Calculated properties

Ta₄NiB (P4/nbm, No. 125), (2 1 1) face, ISPIN = 1 | DFT (r2SCAN) | surface energy: 2.81 J/m2
BaPt₂P₃ (P2₁/c, No. 14) | DFT (r2SCAN) | energy of formation: -1.04 eV/atom
Zn₃TeS₂ (Cc, No. 9) | G0W0 from r2SCAN (with r2SCAN's spin-orbit coupling added) | computed least direct gap by G0W0 with spin-orbit coupling: 2.79 eV | computed excess of the least direct gap over the band gap by G0W0 with spin-orbit coupling: 0.00 eV
DyCu₂Ga₂ (P4/nmm, No. 129) | DFT (r2SCAN) | volume: 16.7 Å³/atom
Ti₄VGe₃ (P3̄1m, No. 162), (112̄2) face | DFT (r2SCAN) | surface energy: 1.94 J/m2
Ba3V2O8 (R-3m) | r2SCAN+rVV10 | depth of the self-trapped hole's level: 1.86 eV | hole self-trapping energy: 0.645 eV
Rb₂TeO₃ (C2/m, No. 12) | DD-r2SCANH with spin-orbit coupling | excess of the least direct gap over the band gap by DD-r2SCANH: 0.14 eV
ordered Mg₀.₅Hg₀.₅Te (I4̄2d, No. 122) | r2SCAN+rVV10 | volume: 34.2 Å³/atom
Fe₇Ga₃ (C2/m, No. 12) | DFT (r2SCAN) | energy of formation: -0.06 eV/atom
rhombohedral Ba₂BiSbO₆ | the study of doping limits (r2SCAN, against HSE06's band edges) | n-type doping limit below the conduction-band bottom: 0.98 eV | p-type doping limit above the valence-band top: 0.11 eV
Sr₂Al₂O₅ (Ima2, No. 46) | hybrid DFT (HSE06) | energy of formation: -3.03 eV/atom
CoNi₃Si₄ (Pm, No. 6), isolated Al solute atom | DFT (r2SCAN) | heat of solution of Al: -0.24 eV | heat of solution of Al at saturation: 0.51 eV | change of volume by one atom of Al: 1.8 Å³
La₃Si (P4₂/n, No. 86), (1 0 1) face | DFT (PBEsol) | surface energy: 0.89 J/m2
Sc₂ZnO (R3̄m, No. 166) | hybrid DFT (HSE06) | computed band gap: 0.00 eV
Sr7Cu16NbO24 (P1) | r2SCAN+U (remark: the magnetic order is undecided) | largest atomic moment: 0.60 μB | magnetisation: 0.05 T
Cu₂FeSn₃S₈ (R3̄m, No. 166) | r2SCAN+rVV10 | density: 4.95 g/cm³ | energy above competing phases: 2 meV/atom | cohesive energy: 3.93 eV/atom; vs observed: Cu2FeSn3S8 (rhodostannite, I41/a): density 4.79 g/cm³